Calculated properties

With r²SCAN, we obtain for monoclinic double perovskite HoO₆SbSr₂ a band center of the strongest IR absorption of 351 cm^-1, an intensity of the strongest IR band of 979 km/mol, a total IR intensity of 7650 km/mol and a highest polar LO phonon frequency of 719 cm^-1. With HSE06 + SOC, we obtain for n-type carriers in BaS₂Se (space group P4̄2₁m) a Seebeck coefficient at 900 K and a carrier concentration of 1e+18 cm⁻³ of -638 uV/K, a Seebeck coefficient at 900 K and a carrier concentration of 1e+19 cm⁻³ of -441 uV/K, a Seebeck coefficient at 900 K and a carrier concentration of 1e+20 cm⁻³ of -257 uV/K and a Seebeck coefficient at 900 K and a carrier concentration of 1e+21 cm⁻³ of -128 uV/K. With r²SCAN+U, we obtain for Ni₅O₁₅Sr₆ (space group R32) an energy above the convex hull of 9 meV atom⁻¹ and a calculated density of 5.46 g/cm3. With r²SCAN, we obtain for Na2BeGeO4 (space group P21/c) an average volume per atom of 11 A^3/atom.